At the r²SCAN level, Y2PtAu3Al4 (P-4m2) shows a main component Vzz of the EFG tensor at Pt of -8.72 ×10²¹ V/m² and an electric field gradient asymmetry η at the platinum nucleus of 0.00.